Computed values

## otherwise H-covered Si(001)-2×1, reaction NH3(g) → NH2* + H* (dissociative adsorption) at neighbouring atoms of two dimers in one row (bare Si and bare Si), 2.36 nm² cell
transition-state theory on r2SCAN+rVV10 results
remark: this method missed its lab check on barriers
log10 k (s⁻¹) for barrier crossing from the adsorbed state, 400 °C: 10.8
log10 k (s⁻¹) for barrier crossing from the adsorbed state, 600 °C: 11.2
log10 k (s⁻¹) for barrier crossing from the adsorbed state, 800 °C: 11.5
log10 k (s⁻¹) for barrier crossing from the adsorbed state, 1000 °C: 11.7

## hydroxylated (101) surface of α-cristobalite SiO₂, 4.9 OH nm⁻², all single silanols, reaction O-WCl4* + SiH4 → O-WHCl3* + SiH3Cl (ligand swap with a co-reactant; following O-H* + WCl5 → O-WCl4* + HCl; the grafted W is bonded to one O and one OH of the surface), periodic surface cell, 1.63 nm²
transition-state theory on r2SCAN+rVV10 results
remark: not checked against measurements
log10 k (s⁻¹) for barrier crossing from the adsorbed state, 300 °C: 4.7
log10 k (s⁻¹) for barrier crossing from the adsorbed state, 400 °C: 5.8

## otherwise clean Si(001)-(2×1) with a Ge top layer, reaction GeH3* → GeH2* + H* (decomposition of an adsorbed fragment; the group's H moves to a surface Ge atom that is three or more bonds from its site, and its Ge atom bonds to a surface Ge atom that is two bonds from its site) at the two atoms of one dimer (Ge-GeH3 and Ge-H), periodic surface cell, 2.36 nm²
transition-state theory on RPBE//r2SCAN+rVV10 results
remark: r2SCAN+rVV10 missed its lab check on barriers; a state with two lone dangling bonds may have a lower, spin-polarized form
log10[k(400 °C)/s⁻¹]: 2.6
log10[k(600 °C)/s⁻¹]: 4.7
log10[k(800 °C)/s⁻¹]: 6.1
log10[k(1000 °C)/s⁻¹]: 7.0